Calculated properties

We ran r2SCAN+rVV10 on Li2PbS2 [P-3m1, no. 164] and found that its DOS effective mass of electrons m_de is 1.38 m_e, its lightest principal electron mass is 0.41 m_e, its maximum directional electron effective mass is 0.57 m_e, its energy separation to the next conduction band at the CBM is 1.91 eV, its density of states effective mass of holes m_dh is 0.60 m_e and its hole effective mass in the lightest direction is 0.41 m_e.

We ran r2SCAN+rVV10 on Sr3GaN3 [P63/m] and found that its DOS effective mass of electrons m_de is 0.25 m_e, its lightest principal electron mass is 0.20 m_e, its maximum directional electron effective mass is 0.43 m_e, its energy separation to the next conduction band at the CBM is 1.47 eV, its density of states effective mass of holes m_dh is 5.33 m_e and its hole effective mass in the lightest direction is 0.65 m_e.

When Ca3I3Sb [Pm-3m, no. 221] is calculated with r2SCAN+rVV10, the DOS effective mass of electrons m_de is 1.09 m_e, the lightest principal electron mass is 0.45 m_e, the maximum directional electron effective mass is 0.45 m_e, the energy separation to the next conduction band at the CBM is 0.00 eV, the density of states effective mass of holes m_dh is 0.91 m_e and the hole effective mass in the lightest direction is 0.48 m_e.

We ran r²SCAN on SrSnS2 [Pm] and found that its DOS effective mass of electrons m_de is 0.22 m_e, its lightest principal electron mass is 0.08 m_e, its maximum directional electron effective mass is 0.79 m_e, its energy separation to the next conduction band at the CBM is 0.68 eV, its density of states effective mass of holes m_dh is 0.10 m_e and its hole effective mass in the lightest direction is 0.07 m_e.

We ran r2SCAN+rVV10 on Ag2GaISe2 [Cc, no. 9] and found that its DOS effective mass of electrons m_de is 0.20 m_e, its lightest principal electron mass is 0.16 m_e, its maximum directional electron effective mass is 0.23 m_e, its energy separation to the next conduction band at the CBM is 1.63 eV, its density of states effective mass of holes m_dh is 1.11 m_e and its hole effective mass in the lightest direction is 0.49 m_e.

We ran r2SCAN+rVV10 on GaITe [Pnnm, no. 58] and found that its DOS effective mass of electrons m_de is 0.99 m_e, its lightest principal electron mass is 0.23 m_e, its maximum directional electron effective mass is 1.26 m_e, its energy separation to the next conduction band at the CBM is 0.16 eV, its density of states effective mass of holes m_dh is 2.11 m_e and its hole effective mass in the lightest direction is 0.39 m_e.

We ran r²SCAN on NaP [P212121, no. 19] and found that its DOS effective mass of electrons m_de is 0.61 m_e, its lightest principal electron mass is 0.26 m_e, its maximum directional electron effective mass is 1.80 m_e, its energy separation to the next conduction band at the CBM is 0.50 eV, its density of states effective mass of holes m_dh is 1.32 m_e and its hole effective mass in the lightest direction is 0.60 m_e.